Calculated properties

LDA predicts that a 2D sheet of Bi₂Sb₂Te₃Se₃ (biaxial in-plane strain ε = -1.6%) has a total energy per atom referenced to zero strain of 4.133 meV per atom and a mean normal membrane stress (tension positive) of -1.436 N/m.
PBEsol predicts that the zirconium tin sulfide ZrSn₃S₈ (space group R3̄m, rhombohedral) (biaxially strained by +1.5% in the (0001) plane) has a total energy per atom referenced to zero strain of 2.746 meV per atom and an average in-plane normal stress (+ tensile, − compressive) of 1.228 GPa.
GFN1-xTB (tight binding) predicts that SnSi₄C₅ (space group Imm2, orthorhombic) (biaxially strained by -0.5% in the (001) plane) has a total energy per atom referenced to zero strain of 0.603 meV per atom and an average in-plane normal stress (+ tensile, − compressive) of -1.672 GPa.
rigid-ion Morse (force field) gives SnSiO₄ (space group I4₁md, tetragonal) ((001)-plane biaxial strain: +2.4%, cell clamped out of plane) a total energy per atom referenced to zero strain of 16.32 meV per atom and an average in-plane normal stress (+ tensile, − compressive) of 9.828 GPa.
PBE+D3(BJ) gives the titanium aluminum iodide Ti₅AlI₂ (space group I4/mmm, tetragonal) ([001] axis strained uniaxially by -1%) a total energy per atom referenced to zero strain of 0.482 meV per atom and a σ (uniaxial, tension positive) of -0.490 GPa.
PBEsol gives the magnesium zinc oxide MgZn₂O₃ (space group Imm2, orthorhombic) ([001] axis strained uniaxially by +2.4%) a total energy per atom referenced to zero strain of 1.184 meV per atom.
PET-OMAD-S (machine-learned potential) gives 8H-SiC ([11̄00] axis strained uniaxially by +1%) a total energy per atom referenced to zero strain of 1.444 meV per atom and a σ (uniaxial, tension positive) of 4.391 GPa.
PBE predicts that cristobalite-type BPO₄ (space group I4̄, tetragonal) (uniaxial [110] strain of -1.5%, laterally clamped) has a total energy per atom referenced to zero strain of 1.201 meV per atom and a σ (uniaxial, tension positive) of -1.694 GPa.
PET-OMat-S (machine-learned potential) predicts that the Mn-Co-Ni compound Mn₃CoNi₄ (space group Cmmm, orthorhombic) (biaxially strained by +1.6% in the (001) plane) has a total energy per atom referenced to zero strain of 5.306 meV per atom and an average in-plane normal stress (+ tensile, − compressive) of 4.456 GPa.
PET-OMAD-S (machine-learned potential) predicts that α-Ti₃AlC₂ ((0001)-plane biaxial strain: -3%, cell clamped out of plane) has a total energy per atom referenced to zero strain of 29.75 meV per atom and an average in-plane normal stress (+ tensile, − compressive) of -13.61 GPa.
SevenNet-l3i5 (machine-learned potential) predicts that In₄SbAs₃ (space group P3m1, trigonal) (biaxially strained by -0.8% in the (0001) plane) has a total energy per atom referenced to zero strain of 1.018 meV per atom and an average in-plane normal stress (+ tensile, − compressive) of -0.660 GPa.
PET-OMAD-S (machine-learned potential) gives InGaAl2N4 (space group P-42m) (+1% biaxial strain in the (001) plane) a total energy per atom referenced to zero strain of 1.558 meV per atom and an average in-plane normal stress (+ tensile, − compressive) of 2.075 GPa.
rigid-ion Morse (force field) predicts that the magnesium zinc oxide Mg₃ZnO₄ (space group R3̄m, rhombohedral) ((101̄0)-plane biaxial strain: -2.25%, cell clamped out of plane) has a total energy per atom referenced to zero strain of 13.36 meV per atom and an average in-plane normal stress (+ tensile, − compressive) of -10.72 GPa.
PET-MAD-S 1.6+D3(BJ) (machine-learned potential) predicts that the indium gallium aluminum nitride In₂GaAl₃N₆ (space group Cm, monoclinic) ([100] axis strained uniaxially by +1.2%) has a total energy per atom referenced to zero strain of 1.391 meV per atom and a σ (uniaxial, tension positive) of 3.034 GPa.
PBEsol gives Si₈Ge₇C (space group F4̄3m, cubic) ((001)-plane biaxial strain: +2%, cell clamped out of plane) (remark: doubtful) a total energy per atom referenced to zero strain of 9.221 meV per atom.
PET-OMat-S (machine-learned potential) predicts that InGaCuO4 (space group R3m) (+1.5% uniaxial strain along [11-20]) has a total energy per atom referenced to zero strain of 0.637 meV per atom and a σ (uniaxial, tension positive) of 1.081 GPa.